HSE gives Sc3Ga2AlN6 (No. 156) (+3% biaxial strain parallel to (0001)) a computed band gap of 3.2 eV.